Computed values

Task: estimate the r2SCAN+rVV10 result for I4/mcm Pt3Ge(101) on Fm-3m RbF(100) (remark: this method failed a lab check: work of separation).
Answer: work of separation (WoS) 0.504 J m⁻²

Q: What does r2SCAN+rVV10 give for GaF3(0001) [R-3c] grown on CdTe(111)B [F-43m]?
A: The work of separation (WoS) is 0.887 J m⁻², the shortest interatomic distance across the interface is 2.14 Å and the interfacial dipole is 2.72 eV.

Q: What does r2SCAN+rVV10 give for two-layer MoSe2 (remark: this method failed a lab check: work of separation)?
A: The reversible work of separation per unit interface area is 0.353 J m⁻².

Q: What does r2SCAN+rVV10 give for MoP(0001) [P-6m2] grown on AlN(11-20) [P63mc], fit 2 (remark: this method failed a lab check: work of separation)?
A: The work of separation (WoS) is 2.94 J m⁻².

Task: estimate the r2SCAN+rVV10 result for P4/mmm Ba2Nb5O9(001) on P21/m MoTe2(001).
Answer: work of separation (WoS) 1.01 J m⁻², shortest interatomic distance across the interface 3.30 Å and contact potential Vc -2.76 eV

Q: What does r2SCAN+rVV10 give for TiN(100) [Fm-3m] grown on SrCO3(001) [Pnma] (remark: this method failed a lab check: work of separation)?
A: The work of separation (WoS) is 0.616 J m⁻².

Task: estimate the r2SCAN+rVV10 result for Pnma CaZrO3(010) on Pca21 Bi2MoO6(110).
Answer: work of separation (WoS) 1.12 J m⁻², shortest interatomic distance across the interface 2.11 Å and interfacial dipole -0.165 eV

Task: estimate the r2SCAN+rVV10 result for Mg(0001) [P63/mmc] grown on HoTl(111) [Pm-3m], fit 3.
Answer: work of separation (WoS) 1.45 J m⁻², shortest interatomic distance across the interface 2.92 Å and contact potential Vc -0.370 eV

Q: What does r2SCAN+rVV10 give for ZnCr2O4(110) [Fd-3m] grown on BaTiO3(110) [P4mm], fit 3?
A: The work of separation (WoS) is 2.93 J m⁻², the shortest interatomic distance across the interface is 1.92 Å and the interfacial dipole is 1.28 eV.

Q: What does r2SCAN+rVV10 give for La2O2Te(103) [I4/mmm] grown on InP(110) [F-43m]?
A: The work of separation (WoS) is 0.644 J m⁻², the shortest interatomic distance across the interface is 2.22 Å and the interfacial dipole is -1.00 eV.

Task: estimate the r2SCAN+rVV10 result for ZnSiAs2(110) [I-42d] grown on BaSiN2(010) [Cmce].
Answer: work of separation (WoS) 0.505 J m⁻², shortest interatomic distance across the interface 3.41 Å and interfacial dipole 2.92 eV

Q: What does r2SCAN+rVV10 give for Nb4AlC3(0001) [P63/mmc] grown on MgS(100) [Fm-3m] (remark: this method failed a lab check: work of separation)?
A: The work of separation (WoS) is 1.63 J m⁻².